Al7PAs2Sb4 (space group R3m), at 6 GPa by GW (G₀W₀@PBEsol) => computed E$_{gap}$ 1.05 eV
Fe-Co-Rh compound FeCo$_{2}$Rh (space group I-4m2), with the lattice vectors of FeIr$_{2}$Rh by HISS => computed E$_{gap}$ 0.00 eV
tantalum tungsten selenide (TaW$_{3}$Se$_{8}$) (space group Pmm2), under biaxial strain of +1.6% in the (010) plane by optB88-vdW => computed E$_{gap}$ 0.00 eV
C$_{2}$HgN$_{2}$ (space group I-42d) by DSH => computed E$_{gap}$ 8.56 eV
LaRuIrAsP (space group C222) by HISS => computed E$_{gap}$ 0.00 eV
Na-Sr-Hg-Bi compound NaSrHgBi (space group F-43m) by HSE06 => computed E$_{gap}$ 0.62 eV
C$_{11}$H$_{20}$N$_{2}$O$_{3}$ (space group P1) by vdW-DF => computed E$_{gap}$ 4.75 eV
NaNCO (space group Pm) by GW (G₀W₀@HSE06) => computed E$_{gap}$ 8.39 eV
C$_{4}$N$_{5}$S$_{3}$ (space group P-1) by HSE12 => computed E$_{gap}$ 0.00 eV
LiCdInTe$_{2}$Se (space group P1), P1 configuration, 56% heteroatomic pairs by PBEsol => computed E$_{gap}$ 0.89 eV
ordered Cu$_{2}$HgSi$_{0.5}$Ge$_{0.5}$S$_{2}$Se$_{2}$ (space group P1), under biaxial strain of -2.4% in the (010) plane by PBEsol (remark: doubtful: the gap is so narrow that the bands may be crossed or inverted) => computed E$_{gap}$ 0.04 eV
ruthenium palladium nickel boride (RuPdNi$_{2}$B$_{2}$) (space group Fmm2), under biaxial strain of -2.4% in the (010) plane by OFR2 => computed E$_{gap}$ 0.00 eV
Ti-Au-In compound Ti$_{3}$AuIn$_{2}$ (space group P4/mmm), under biaxial strain of -1.5% in the (001) plane by rMS-RPBEl => computed E$_{gap}$ 0.00 eV
Ti3SbO2 (space group P-3m1), at 12 GPa by HSE06 => computed E$_{gap}$ 0.00 eV
Cu2ZnSnS4 (space group I-4) by TPSSh => computed E$_{gap}$ 1.07 eV
barium thallium oxide (BaTlO$_{3}$) (space group Pm-3m) by r2SCAN => computed E$_{gap}$ 0.00 eV
C$_{4}$H$_{7}$BrINS$_{2}$ (space group Cc), uniaxial strain ε = -3% along [100] by M08-HX => computed E$_{gap}$ 5.97 eV
Ca2HfTiO6 (space group I4/m), +0.8% uniaxial strain along [100] by HSE06 => computed E$_{gap}$ 4.57 eV
Ti-Au-Zn compound Ti$_{4}$AuZn$_{3}$ (space group P4/mmm) by HSE06 => computed E$_{gap}$ 0.00 eV
ordered MnAl$_{1.5}$Ga$_{1.5}$ (space group Cmm2) by HSE06 => computed E$_{gap}$ 0.00 eV
molybdenum manganese arsenide (MoMnAs) (space group P4$_{2}$/mmc) by HSE06 => computed E$_{gap}$ 0.00 eV
Ca2LaInSi (space group I4mm), -0.5% biaxial strain in the (001) plane by HSE06 => computed E$_{gap}$ 0.00 eV
cubic monocalcium silicate perovskite, pressurized to 9 GPa by HSE06 => computed E$_{gap}$ 6.40 eV
C6Br6 (space group P21/c), on the lattice of C6Cl6 by LDA => computed E$_{gap}$ 2.27 eV